DFT results

| Crystal | Space group | Theory | Remark | Mixing energy relative to BaCaNb2O6 and BaPbNb2O6 in the P4/mmm structure [meV atom⁻¹] |
|---|---|---|---|---|
| tetragonal Nb4PbCaBa2O12 | I4/mmm, tetragonal | SevenNet-0 (machine-learned potential) | doubtful: the cell and its end members may not have kept one structure | 0.995 |